AlN (aluminium nitride), Hg-on-Al substitution (Hg<sub>Al</sub>), charge state 0, total spin 1/2, approximate point group C3v
functional: HSE06 hybrid DFT
total spin population on the Al atoms: 0.00 electrons
total spin population on the Hg atoms: 0.10 electrons
total spin population on the N atoms: 0.90 electrons

θ-aluminium oxide, H–H defect pair (H<sub>i</sub>–H<sub>i</sub>), charge state -1, total spin 1/2, approximate point group C1
functional: r2SCAN on HSE06 geometries
remark: this charge is never the stable one
total spin population on the Al atoms: 0.07 electrons
total spin population on the H atoms: 0.51 electrons
total spin population on the O atoms: 0.42 electrons